First-principles data

An ordered monolayer of the alkyne C10H18 (C-H* + R-C≡CH → C-CH=CHR*, R = octyl) on H-passivated diamond(111) surface, with every outermost C atom capped by one H (3.65 × 10¹⁴ molecules/cm², 1 per cell) was studied in r²SCAN+rVV10 on rev-vdW-DF2 geometries (remark: not checked against measurements), where its reaction energy per molecule (from the uncoated surface and the gas, negative if favourable) equals -1.89 eV. The complex formed by Hf substituting for Al and N substituting for O in theta-aluminum oxide (charge -1, spin 1/2, on the Al site with 6 O at a mean 1.93 Å and the O site with 4 Al at a mean 1.93 Å, about Cs symmetry, nucleus: Al with 6 O at 1.83 to 2.02 Å, 4.44 Å from the atom with the most spin) was studied in hybrid DFT (HSE06) (remark: the isotropic part lacks core polarization), where its principal ²⁷Al hyperfine value (smallest in size) equals 37.2 MHz, its principal ²⁷Al hyperfine value (middle in size) equals 37.4 MHz and its principal ²⁷Al hyperfine value (largest in size) equals 42.3 MHz. A C atom (in C4H10Ga; bonded to 3 H and C; one of 2 alike) of reacted GaEt3 (split into C4H10Ga (on O) and C2H5 (on Zn)) on hydroxylated (0001) surface of wurtzite ZnO with 5.6 bridging OH groups per nm² (adsorbate coverage of 0.92 per nm²) was studied in PBEsol ΔSCF on r²SCAN+rVV10 geometries (remark: not checked against measurements; the slab has an unscreened polarization field; other products may be lower), where its core-level C 1s binding-energy shift (relative to C bonded to 3 H and C in gaseous GaEt3) equals -2.30 eV. Mn substituting for Y in bixbyite yttria (Y sublattice position coordinated by 6 O atoms, mean separation 2.28 Å, total spin magnetization 4 μB (charge state 0), 5 μB (charge state -1)) was studied in HISS (remark: such values missed their lab check), where its vertical emission energy if radiative (electron capture at charge 0) equals 1.35 eV and its vertical photoionization energy (electron release from charge -1) equals 5.20 eV.